Formula; Symmetry; Case; Functional; Surface energy σ [J/m2]
CMo2Pt(10-10) surface; P-3m1, No. 164; 5.0 Å slab; PBEsol; 2.45
Mn2AlSi; I4/mmm; (100) surface, 5.6 Å film; r2SCAN; 1.48
KP2RbZn2(11-20) surface; P-3m1, No. 164; 10.1 Å slab; r2SCAN+rVV10; 0.65
C2TiZr2(010) surface; C2/m, No. 12; 4.7 Å slab; PBEsol; 1.86